[r2SCAN on r2SCAN+rVV10 geometries] bare a-Al2O3, C atom (in CH3; bonded to 3 H, and to Al of the surface) of reacted InMe3 (split into C2H6In (on O) and CH3 (on Al)), coverage 0.90 per nm² (remark: one small patch, and a learned potential made the glass; other products may be lower): initial-state Bader charge of C (no core hole) = -0.70 e, Bader charge on core-ionised C, counting the hole's positive charge = -1.34 e, adsorbate Bader electron gain in the core-hole state (overstates charge transfer) = 0.16
[r2SCAN on r2SCAN+rVV10 geometries] adsorbate-free Cu (111) facet, C atom (bonded to H, 2 C and In; one of 3 alike) of intact adsorbed InCp, coverage 1.14 per nm²: initial-state Bader charge of C (no core hole) = -0.21 e, highest minus lowest initial-state C 1s core-level shift (CLS) among like atoms = 0.18 eV
[r2SCAN on r2SCAN+rVV10 geometries] SiO2(101) (α-cristobalite, single SiOH: 4.9 nm⁻²), C atom (in CHCuO2; bonded to H, 2 O and Cu) of the adsorbed product of the step O-Cu(hfac)* + HCOOH → O-Cu(O2CH)* + Hhfac (earlier: Cu(hfac)2 binds at O-H and loses hfac as Hhfac), coverage 0.61 per nm² (remark: the product may have lower forms): initial-state Bader charge of C (no core hole) = 1.65 e
[r²SCAN] 4H-silicon carbide, N_{i}-Ti_{Si} associate, 4H polytype, charge -1, on the Si site with 4 C at 1.88 to 1.89 Å and the C site with 4 Si at 1.88 to 1.90 Å: Bader charge on a single C atom at 1.5 Å from the defect centre = -1.31 e, q_Bader(C) averaged over 2 atoms 2.3 Å from the defect center = -2.55 e, Bader charge on a single Si atom at 2.5 Å from the defect centre = 2.83 e, net Bader charge of one carbon atom located 2.8 Å from the center of the defect, for the lower-valued of 2 kinds of site there = -2.73 e, C QTAIM charge (single atom, 2.8 Å from the defect centre, higher-valued of 2 site types there) = -2.60 e, q_Bader(Si) averaged over 2 atoms 2.8 Å from the defect center = 2.75 e
[r2SCAN on r2SCAN+rVV10 geometries] bare Si(111), with adatoms and rest atoms (2×2), C atom (in C5H7O2; bonded to O and 2 C; one of 2 alike) of reacted acetylacetone (enol) (split into C5H7O2 (on Si) and H (on Si)), coverage 0.65 per nm² (remark: the real surface's full reconstruction is left out; other products may be lower): initial-state Bader charge of C (no core hole) = 0.59 e
[r2SCAN on r2SCAN+rVV10 geometries] adsorbate-free Ir (111) facet, C atom (in CO; bonded to O, and to Ir of the surface; one of 2 alike) of reacted dicobalt hexacarbonyl tert-butylacetylene (split into C10H9Co2O4 (on Ir), 2 × CO (on Ir) and H (on Ir)), coverage 0.63 per nm² (remark: other products may be lower): initial-state Bader charge of C (no core hole) = 0.96 e, Bader charge on core-ionised C, counting the hole's positive charge = 0.25 e, adsorbate Bader electron gain in the core-hole state (overstates charge transfer) = 1.13
[r2SCAN on r2SCAN+rVV10 geometries] surface-hydroxylated m-ZrO2(001) (7.5 OH_br/nm²), C atom (in C5H7O2; bonded to O and 2 C; one of 2 alike) of reacted acetylacetone (enol) (split into C5H7O2 (on Zr) and H (on O)), coverage 0.93 per nm² (remark: other products may be lower): initial-state Bader charge of C (no core hole) = 0.78 e, Bader charge on core-ionised C, counting the hole's positive charge = -0.33 e, adsorbate Bader electron gain in the core-hole state (overstates charge transfer) = 0.15, highest minus lowest initial-state C 1s core-level shift (CLS) among like atoms = 0.10 eV